Simulation summary

Compound, Space group, Functional, Remark, Calculated bandgap energy [eV], observed
FeCa2N2, "C2/m, no. 12", r2SCAN, -, 0.6, -
CdAs2, "I4122, no. 98", HSE06, -, 0.9, "band gap = 1.0 eV (approximate value, crystalline)"
KSmO2, R-3m, r2SCAN, 4f levels left out, 4.3, -
HgBa2Br6, "R-3, no. 148", HSE06, -, 3.1, -